First-principles data

Q: What does PET-MAD-S 1.6 (machine-learned potential) give for In2CS (11-20) (#160) (thickness t = 3.8 Å)?
A: The surface energy is 0.7 J/m2.

Task: estimate the PBEsol result for ordered In0.5Ga0.5S (100) (#31) (thickness t = 3.8 Å).
Answer: surface energy 0.3 J/m2